First-principles data

Crystal, Space group, Method, Remark, Formation energy from the elements [eV/atom]
Ge3Si4, R-3m, PBEsol, -, 0.0
PtPdAg4, No. 47, r2SCAN, -, 0.0
InGa5As6, No. 115, PBEsol, -, -0.3
Zn3S2Se, No. 71, vdW-DF3-opt2, -, -0.5
MgZrIrIn, No. 216, LDA, -, -0.5
Cd3HgMn2Te6, No. 156, PBEsol, not the ground state, -0.2
InGaPSb, No. 160, PBEsol, -, -0.1
ZrNb2CN2, I4mm, PBEsol, -, -1.2
In5Ga2N7, I-4m2, PET-OMAD-S (machine-learned potential), -, -0.1
GeTe2, Pbcn, r2SCAN+SOC, doubtful: it includes the strain energy of another functional's geometry, 0.1
orthorhombic lanthanum orthotantalate, -, SevenNet-0 (machine-learned potential), -, -3.3
Na2BaSnO4, No. 121, r2SCAN+D3(BJ), -, -2.1
NbV2In3, No. 12, HSE06, -, 0.1
Cd2Pb2SeTe3, No. 156, r2SCAN, -, -0.5
GaAl2AsSb2, No. 156, r2SCAN, -, -0.3
silver(I) tellurate, No. 70, MACE-MPA-0 (machine-learned potential), doubtful: it relaxed to a cell whose proportions differ from the given one's by over 8%, -0.7
Al3VO4Cl4, No. 42, HSE06+D3(BJ), -, -2.5
SrPt2ZnIn, No. 119, r2SCAN, -, -0.8
Ti2MoZn, Fm-3m, r2SCAN, -, -0.2
Mg2HfTiN4, No. 10, HSE06, -, -1.5
MgBeGe2Sb4, No. 82, MACE-MPA-0 (machine-learned potential), -, 0.0
Ti2Pt2GeSi, R3m, PET-OMAD-S (machine-learned potential), -, -0.9
MgLi2SnSSe3, Cm, PET-OMat-S (machine-learned potential), -, -1.0
Be2SeS, No. 65, HSE06, -, -1.0